crystal	case	theory	remark	log10 of the Ru(0001)/SiO2 uptake rate ratio at 150 °C
Ru(0001) (clean) vs. a-SiO2 (4.1 OH nm⁻²)	initial uptake of tricarbonyl(trimethylenemethane)ruthenium after the inhibitor 1-hexyne (100 Pa; a layer with a one-molecule gap in each cell wherever it stays), precursor supplied at 10 Pa	transition-state theory on r²SCAN+rVV10 (no better than guessing on published processes)	this method missed its lab check on sticking probabilities; first steps on ideal surfaces, not a film's selectivity; one patch of a glass that a learned potential made; the reference surface relaxed to a lower form; the slab has a lower form; this approach missed its lab check on selectivity; uptake on Ru(0001) is rough	-20.7